Calculated properties

## Ge$_5$Si in I$\bar{4}$m2
HISS results
calculated smallest direct gap: 1.304 eV

## ZnCd$_2$S$_2$Te in I$\bar{4}$m2
r2SCAN results
remark: without LO-TO splitting
highest zone-center phonon: 280 cm-1

## Cs2Ac2Se3S in Pm
PBEsol results
calculated band gap: 2.27 eV

## Ba4P2O in Cmce, +1% biaxial strain in the (001) plane
PBEsol results
lowest optical phonon at the zone centre (negative if imaginary): -58.73 cm⁻¹

## tetragonal KN$_3$
LDA results
mean electronic relative permittivity: 2.611
long-wavelength refractive index (mean over directions): 1.616
birefringence (extraordinary less ordinary index): -0.236
experiment: electronic permittivity 2.3, size of the birefringence 0.14 (at 589 nm, approximate value)

## ordered Cs$_2$Te$_{0.5}$Se$_{0.5}$ in P4/mmm
PBEsol results
remark: doubtful
hole mass (harmonic mean over directions): 1.899 m_e

## TaLi$_2$NaSSe$_3$ in Cm
LDA results
calculated band gap: 2.61 eV

## Ga$_3$BP$_4$ in R3m
PET-OMat-S (machine-learned potential) results
volume: 18.5 Å³/atom

## Al$_8$CoSc$_2$ in P4/mmm
r2SCAN results
density of states within about 0.4 eV of the Fermi level: 0.315 states/eV per atom

## Sn$_2$Ge$_2$Te$_5$Se$_3$ in P1
OFR2 results
remark: doubtful: it includes the strain energy of another functional's geometry
energy of mixing from SnGeSe4 and SnGeTe4 in the P-42c structure: 6.591 meV/atom

## SrPbHf2S6 in Imm2
PBEsol results
density: 6.115 g/cm³
mean distance to the nearest neighbour: 2.580 Å
lattice constant a: 6.877 Å
lattice constant b: 9.573 Å
lattice constant c: 6.963 Å
mean distance from S to its 2 nearest neighbours: 2.506 Å

## Zn6S3SeTe2 in P3m1
Stillinger-Weber (force field) results
lowest optical phonon at the zone centre (negative if imaginary): 37.24 cm⁻¹

## KC$_2$N$_2$Br in C2/m
PET-MAD-S 1.6 (machine-learned potential) results
formation energy: -0.02 eV/atom

## In$_{2}$GaAlP$_{3}$As in Cm, in the unit cell of In$_{2}$GaAlP$_{3}$Sb
PBEsol results
calculated band gap: 0.59 eV

## ordered ScSe$_{0.5}$S$_{0.5}$ in R$\bar{3}$m
vdW-DF-cx results
density of states within about 0.2 eV of the Fermi level: 0.516 states/eV per atom
mean Fermi velocity: 3.991 10⁵ m/s

## GaIn$_2$NaI$_4$ in P2/m, +1.5% uniaxial strain along [001], other dimensions held
r2SCAN results
mean distance to the nearest neighbour: 3.341 Å
shortest distance from In to its first shell of neighbours: 3.472 Å
longest distance from In to its first shell of neighbours: 3.532 Å

## Mg2Sc2MoWO8 in C2/m, at 15 GPa
PBEsol results
remark: not the ground state; without LO-TO splitting
highest zone-center phonon: 739 cm-1

## Ga$_4$Sc$_2$Ca$_4$O$_{13}$ in I$\bar{4}$2m
AM05 results
remark: doubtful: it includes the strain energy of another functional's geometry
energy of mixing from Ca4Sc6O13 and Ca4Ga6O13 in the I-43m structure: 5.175 meV/atom

## RuLaSi$_3$ in I4mm
PET-MAD-S 1.6 (machine-learned potential) results
lowest optical phonon at the zone centre (negative if imaginary): 118.4 cm⁻¹

## Mg$_3$Pb$_3$Se$_5$Te in P3m1
LDA results
hole mass (harmonic mean over directions): 1.171 m_e

## AgPdNi$_3$ in C2/c
PBEsol results
remark: doubtful: it relaxed to a cell whose proportions differ from the given one's by over 8%
bulk modulus: 187 GPa

## tetragonal YSi$_2$, +1.5% biaxial strain in the (001) plane, other dimensions held
r2SCAN-L results
density of states within about 0.2 eV of the Fermi level: 0.432 states/eV per atom
energy relative to the unstrained cell: 4.818 meV/atom
mean in-plane stress, positive in tension: 2.800 GPa

## HfZrBa$_2$O$_6$ in Fm$\bar{3}$m
r2SCAN results
volume: 14.7 Å³/atom

## RuHfZr$_4$ in P4/mmm
PBEsol results
formation energy: -0.19 eV/atom